{"formula": "a-(ZrO2)0.88(SiO2)0.12", "xc": "r²SCAN", "remark": "a learned potential made the glass", "ε(0)": 22.782}
{"formula": "a-Ge36P11Se53 (at.%)", "xc": "r²SCAN", "remark": "a learned potential made the glass", "ε(0)": 13.093}
{"formula": "a-Si57C31N12 (density 2.736 g/cm³)", "xc": "r²SCAN", "remark": "a learned potential made the glass", "ε(0)": 13.017}
{"formula": "a-Si0.76La0.24O0.481N0.933", "xc": "r²SCAN", "remark": "a learned potential made the glass", "ε(0)": 13.016}